DFT results

According to DFT-PBEsol, the band of the torsion of OH bonded to Si (one mode per cell) at the reacting site before the step O-HfBr3* + NH3 → O-HfBr2(NH2)* + HBr (earlier: HfBr4 binds at O-H and loses Br as HBr) on hydroxylated (101) face of α-cristobalite SiO2 with 4.9 OH nm⁻² present as single silanols (1.6 nm² cell) (remark: not checked against measurements) has an infrared intensity (per cell, field normal to the surface) of 1.8 km/mol.